Compound & System & Method & Remark & Result \\
\hline
wurtzite-type Al0.75Sc0.25N with calcium substituted on 2.08% and zirconium on 2.08% of the cation sites & stress-free, one quasi-random Al34Sc12ZrCaN48 cell, single domain & LDA & not checked against measurements & piezoelectric stress coefficient e33 2.48 C m⁻²; piezoelectric stress coefficient e31 -0.76 C m⁻²; piezoelectric stress coefficient e15 -0.32 C m⁻²; effective piezoelectric stress coefficient e31,f of a clamped film -2.27 C m⁻² \\
clean ruthenium (0001) surface & reaction Ru(EtCp)(NC4H4) → Ru(EtCp)* + NC4H4* (Ru(EtCp)(NC4H4) = (ethylcyclopentadienyl)(pyrrolyl)ruthenium) at a full inhibitor layer of acetylacetone (enol) (bound by Hacac → C5H7O2* + ½ H2; 2.5 per nm²), 1.57 nm² cell & r²SCAN+rVV10 & not checked against measurements; the inhibitors move aside, over an unknown barrier & reaction energy with the products still adsorbed, referenced to the separated reactants 0.84 eV \\